Simulation summary

C14H16CuN6S2 (space group Cmc21) was studied in r²SCAN+rVV10, where its electrons per atom (filled shells, Cu 3d) equals 9.3, its band centre from the valence band top (filled shells, Cu 3d) equals -2.59 eV, its electrons per atom (filled shells, C 2p) equals 2.7, its band centre from the valence band top (filled shells, C 2p) equals -5.38 eV, its electrons per atom (filled shells, N 2p) equals 3.7 and its band centre from the valence band top (filled shells, N 2p) equals -4.75 eV.
Within r2SCAN, La3Pd7Ge2 (space group I4/mmm) is found to have a resistivity times mean free path along worst axis of 30.5 ×10⁻¹⁶ Ω m².
Within r2SCAN, YMg7Ag5 (space group Imm2) is found to have a reflectance (450 nm) of 56 %, a reflectance (550 nm) of 68 %, a reflectance (633 nm) of 76 % and a reflectance (650 nm) of 78 %.
CoBr2·4H2O (space group P21/c) was studied in r²SCAN+U+rVV10, where its energy above hull equals 4 meV/atom and its density equals 2.86 g/cm³.
Rb4AuBr7 (space group C2/m) was studied in r²SCAN+rVV10, where its states at the Fermi level per eV per atom of its element (Au 5d) equals 0.23 and its states at the Fermi level per eV per atom of its element (Br 4p) equals 0.070.
beta-silver metavanadate (space group Cm) was studied in GW (G0W0@r²SCAN), where its calculated band gap equals 2.75 eV.
K2CdPt2O6 (space group C2/m) was studied in r2SCAN, where its volume equals 14.6 Å³/atom.
V6CrFe (space group Cmmm) was studied in r2SCAN, where its states at the Fermi level per eV per atom of its element (V 3d) equals 0.68, its states at the Fermi level per eV per atom of its element (Cr 3d) equals 0.56 and its states at the Fermi level per eV per atom of its element (Fe 3d) equals 0.46.